First-principles data

Crystal	Symmetry	Theory	Remark	Formation enthalpy [eV/atom]
cubic Zr-Cu-In compound Zr$_{6}$CuIn	No. 200	DFT (PBEsol)	-	-0.15
orthorhombic Fe$_{2}$BC	No. 38	WC	-	0.03
monoclinic ordered Al$_{0.5}$Ga$_{0.5}$TaO$_{4}$	No. 8	r2SCAN+D3(BJ)	doubtful: it includes the strain energy of another functional's geometry	-2.94
orthorhombic CsRbCaClI$_{3}$	No. 44	AM05	doubtful: it includes the strain energy of another functional's geometry	-1.77